First-principles data

We ran r2SCAN on N_i point defect near the SiO2-on-Si3N4 interface (depth of 1.2 Å in amorphous SiO2 from interface 1, 1 N neighbor(s) in charge state +3, 3 Si neighbor(s) in charge state -3) (remark: one site in one model; a metastable level in HSE06; includes a wider rearrangement of the stack; the defect moves or rebonds away from this site; not converged with the cell's size; the same calculation in HSE06 missed its lab check) and found that its transition level above valence band of amorphous Si3N4 (-2/-3) is 1.24 eV.